Compound, Space group, Method, Result
Ca3Bi2, P-3m1, HSE06, computed minimum direct band gap 1.01 eV; computed band gap including spin-orbit coupling 0.75 eV; computed minimum vertical band gap in the presence of SOC 0.75 eV
orthorhombic ZrW5Mo6, Immm, r²SCAN, "abs. cross section per particle volume (small sphere in water, 400–700 nm) 10 μm²/μm³; abs. cross section per particle volume (small sphere in water, 700–1350 nm) 4.1 μm²/μm³"
tetragonal Sr7Sb3N2, I4/mmm, r2SCAN+rVV10, interband ε2 at 0.5 eV 13; interband ε2 at 0.75 eV 6.4; interband ε2 at 1 eV 2.0; interband ε2 at 1.25 eV 1.3; interband ε2 at 1.5 eV 0.36; interband ε2 at 2 eV 0.74
tetragonal Y2Ni3CuGa4, P-4m2, r²SCAN, nearest-neighbour bond length d(Ni–Ga) 2.33 Å; nearest-neighbour bond length d(Cu–Ga) 2.40 Å; nearest-neighbour bond length d(Y–Ni) 3.11 Å
Cu2ZnSnSe3S, P1, r²SCAN, mean atoms-in-molecules (AIM) charge on Cu 0.45 e; mean atoms-in-molecules (AIM) charge on Zn 0.84 e; mean atoms-in-molecules (AIM) charge on Sn 1.29 e; mean atoms-in-molecules (AIM) charge on Se -0.72 e; mean atoms-in-molecules (AIM) charge on S -0.88 e
monoclinic YIrO5, C2/c, r²SCAN, "resistivity × MFP, worst axis 56.0 ×10⁻¹⁶ Ω m²"
tetragonal In2SnTe4, I-4, r2SCAN+rVV10 shifted to the HSE06 gap, refractive index n (λ → ∞) 3.63; ion-clamped dielectric constant 13.2; RI at 589 nm 3.27; birefringence Δn at long wavelengths 0.636; birefringence at 589 nm 0.265; direct absorption edge (α = 1 μm⁻¹) 1.30 eV
hexagonal Y3Mg3CuAuGa, P-6, r²SCAN, formation energy -0.51 eV/atom
trigonal CaZn2BiSb, P3m1, r2SCAN+rVV10, zz component of the Ca electric-field-gradient tensor in its principal axis system 0.12 ×10²¹ V/m²; calcium electric field gradient (EFG) asymmetry parameter 0.00; magnitude of e²qQ/h at the Ca site 0.121 MHz; highest Ca NQR frequency 0.026 MHz; zz component of the Bi electric-field-gradient tensor in its principal axis system -2.28 ×10²¹ V/m²; bismuth electric field gradient (EFG) asymmetry parameter 0.00
tetragonal SrScMgPt2, I-4m2, r²SCAN, N(EF) with SOC 0.43 per eV per atom
triclinic CsAg2(SeO3)2, P-1, r²SCAN, hole effective mass mh* at 10° to the [10−1] axis 0.77 m_0; hole effective mass mh* at 19° to the [101] axis 4.6 m_0; hole effective mass at 13° from the b axis 27 m_0
Cs2Sn2ICl5, Amm2, HSE06, computed minimum direct band gap 1.55 eV; computed band gap including spin-orbit coupling 1.35 eV; computed minimum vertical band gap in the presence of SOC 1.38 eV